At the SG4 level, a neutral Ga-on-Pd antisite (site 5 of 5) in VPd14Ga in P4/mmm (32-atom cell) shows a N(E) within ~0.4 eV of E_F of 0.991 states/eV per atom.